Simulation summary

| formula | case | functional | remark | result |
|---|---|---|---|---|
| Hf2S(10-12) (P63/mmc)/MgWO4(11-1) (P2/c) stack | - | r2SCAN+rVV10 | - | minimum distance across the interface d_min 1.99 Å; interface dipole potential -0.38 eV |
| substitutional Bi impurity (As or P site) at the In0.5Al0.5As/InP(001) interface | incorporated dose: 0.72x10^14 at/cm2 | r²SCAN | - | E_seg (relative to bulk InP) -0.03 eV; E_seg (relative to bulk In0.5Al0.5As) -0.14 eV; change in band lineup (In0.5Al0.5As minus InP) 0.00 eV |
| As2Te3(100) (C2/m)/LaYO3(110) (Pnma) stack | - | r2SCAN+rVV10 | - | work per unit area to separate the interface into two free surfaces 0.62 J/m^2; minimum distance across the interface d_min 1.76 Å; interface dipole potential 1.24 eV |
| Ti2O(01-11) (P-3m1)/AlInN2(100) (Pmc21) [wurtzite (11-20)] interface | - | r2SCAN+rVV10 with HSE06 band edges | this method failed a lab check: a barrier's change between two metals on one substrate | Schottky barrier Φ_n 0.37 eV; Schottky barrier Φ_p 2.15 eV |
| WP2(021) (Cmc21)/ZnS(110) (F-43m) stack | - | r2SCAN+rVV10 | - | minimum distance across the interface d_min 2.10 Å; interface dipole potential 0.30 eV |
| Si(110) (Fd-3m) on a ZnGeAs2(110) (I-42d) substrate | - | r2SCAN+rVV10 with HSE06 band edges | not checked against measurements | band offset VBM(Si) − VBM(ZnGeAs2) -0.40 eV; band offset CBM(Si) − CBM(ZnGeAs2) -0.31 eV |
| CuZn(110)–Ta2Si(101) interface | - | r2SCAN+rVV10 | - | reversible work per unit area to separate the interface into two free surfaces 3.77 J/m^2; interfacial work of adhesion (bounded above by 2γ of the metal) 3.23 J/m^2; equilibrium contact angle 0 deg; interface distance d_int 1.81 Å |
| LaAlO3(10-14) (R-3c)/GaP(110) (F-43m) stack | - | r2SCAN+rVV10 | - | work per unit area to separate the interface into two free surfaces 1.62 J/m^2; minimum distance across the interface d_min 1.95 Å; interface dipole potential -1.85 eV |
| La0.6Zr0.4O1.7/SiGe3 heterojunction | - | r2SCAN with hybrid band edges | a learned potential made the glass; this method failed its lab check | conduction band offset (CBO, barrier for electrons) 2.551 eV; valence band offset (VBO, barrier for holes) 2.181 eV |
| NbAu2 on 6H-SiC(0001) | - | r²SCAN | - | interface energy 1.64 J/m^2 |
| ScAl3N4(010) (Cm)/Ru(10-11) (P63/mmc) stack | - | r2SCAN+rVV10 | this method missed its lab check | bulk-crystal DC dielectric constant of the film material in the thickness direction 9.08; ion-clamped dielectric constant of the film's bulk crystal perpendicular to the film plane 4.82 |
| Pm-3m NiAl(110) on P3221 SiO2(01-11) | - | r2SCAN+rVV10 | this method failed a lab check: work of separation | work per unit area to separate the interface into two free surfaces 1.01 J/m^2 |